DFT results

1. diamond cubic Si in Fd-3m, Ge on Si's site next to N on Si's site, charge 0, spin 1/2, about C3v symmetry, nucleus: Si with 3 Si at 2.34 to 2.35 Å and 1 Ge at 2.37 Å, 2.37 Å from the atom with the most spin, mean of 3 alike: r2SCAN on HSE06 geometries (remark: sensitive to the k-mesh) Voronoi spin population of the atom 0.033 electrons